Calculated properties

Within r²SCAN, TiPN3 [P-1] is found to have an elastic constant (C11) of 560 GPa, an elastic constant (C12) of 113 GPa, an elastic constant (C13) of 138 GPa, an elastic constant (C22) of 507 GPa, an elastic constant (C23) of 108 GPa and an elastic constant (C33) of 362 GPa.
Within r²SCAN, Sr4Mg3Rh2 [C2/m] is found to have an elastic constant (C11) of 37.6 GPa, an elastic constant (C12) of 26.1 GPa, an elastic constant (C13) of 14.6 GPa, an elastic constant (C22) of 52.7 GPa, an elastic constant (C23) of 19.4 GPa and an elastic constant (C33) of 39.7 GPa.
Sc3NbN4 [Cmmm] was studied in r²SCAN, where its elastic constant (C44) equals 176 GPa, its elastic constant (C55) equals 192 GPa and its elastic constant (C66) equals 177 GPa.
Within r²SCAN, sodium calcium pyrophosphate (Na2CaP2O7) [P-1] is found to have an elastic constant (C45) of -0.6 GPa, an elastic constant (C46) of 5.1 GPa and an elastic constant (C56) of -8.1 GPa.
Sc6CrBi2 [P-62m] was studied in r²SCAN, where its elastic constant (C11) equals 124 GPa, its elastic constant (C12) equals 40.0 GPa, its elastic constant (C13) equals 38.3 GPa, its elastic constant (C33) equals 101 GPa and its elastic constant (C44) equals 49.3 GPa.
Within r²SCAN, MoPt2GeSi2 [Pmc21] is found to have an elastic constant (C11) of 307 GPa, an elastic constant (C12) of 148 GPa, an elastic constant (C13) of 140 GPa, an elastic constant (C22) of 327 GPa, an elastic constant (C23) of 106 GPa and an elastic constant (C33) of 358 GPa.
Within r2SCAN+rVV10, C9H13NOS2 [P2_1/m] is found to have an elastic constant (C11) of 27.9 GPa, an elastic constant (C12) of 5.3 GPa, an elastic constant (C13) of 6.7 GPa, an elastic constant (C22) of 19.5 GPa, an elastic constant (C23) of 8.1 GPa and an elastic constant (C33) of 17.8 GPa.
Within r²SCAN, BaZn2AlGe [I4mm] is found to have an elastic constant (C11) of 97.9 GPa, an elastic constant (C12) of 26.2 GPa, an elastic constant (C13) of 41.3 GPa, an elastic constant (C33) of 92.3 GPa, an elastic constant (C44) of 51.1 GPa and an elastic constant (C66) of 36.6 GPa.
Within r²SCAN, LaNb7O12 [P2_1/c] is found to have an elastic constant (C44) of 117 GPa, an elastic constant (C55) of 96.1 GPa, an elastic constant (C66) of 101 GPa, an elastic constant (C15) of -3.5 GPa, an elastic constant (C25) of 9.9 GPa and an elastic constant (C35) of 3.6 GPa.
Within r²SCAN, WCr8 [I4/mmm] is found to have an elastic constant (C11) of 332 GPa, an elastic constant (C12) of 21.5 GPa, an elastic constant (C13) of 21.6 GPa, an elastic constant (C33) of 326 GPa, an elastic constant (C44) of 105 GPa and an elastic constant (C66) of 104 GPa.
MgZr2Ir2 [Immm] was studied in r²SCAN, where its elastic constant (C44) equals 19.7 GPa, its elastic constant (C55) equals 29.4 GPa and its elastic constant (C66) equals 50.3 GPa.
C22H16Cd2N6O8 [P-1] was studied in r2SCAN+rVV10, where its elastic constant (C44) equals 6.2 GPa, its elastic constant (C55) equals 25.7 GPa, its elastic constant (C66) equals 7.8 GPa, its elastic constant (C14) equals -2.1 GPa, its elastic constant (C15) equals -1.5 GPa and its elastic constant (C16) equals -1.7 GPa.